| compound | space group | case | method | result |
|---|---|---|---|---|
| Ti2CoPt2Si4 | P-3m1 | - | PBEsol | C33 248.7 GPa; C44 38.44 GPa; Poisson's ratio (Hill) 0.364; speed of sound (longitudinal, polycrystalline) 5.528 km s⁻¹; transverse wave speed cT in a polycrystalline solid 2.557 km s⁻¹; Debye temperature ΘD from the average sound velocity 344.7 K |
| NbMoW4CN5 | Pm | - | rev-vdW-DF2 | computed electronic band gap 0.00 eV |
| VPtSe3Te | Pm | - | TASK | density of states within about 0.2 eV of the Fermi energy 0.101 states/eV per atom; spin polarization around the Fermi energy 34.71 %; highest spin magnetic moment among all atomic sites 1.693 μB |
| ScNiNS | P4/mmm | - | mBEEF | reflectance at 589 nm 42.21 %; refractive index at 589 nm 1.244; k (589 nm) 1.891; refractive index at 193 nm 1.802; k (193 nm) 1.503 |
| manganese(II) hexafluorotitanate | R-3 | - | r2SCAN | V/N 13.8 A^3/atom |
| Pt7Ni | Fm-3m | uniaxial strain ε = -1% along [111] | mBEEF | net spin moment 0.29 μB per atom |
| SrCaCuN | Cmcm | - | PBEsol | formation energy per atom -0.45 eV per atom |
| Li2SrGeSe4 | I-42m | - | r2SCAN | V/N 24.4 A^3/atom |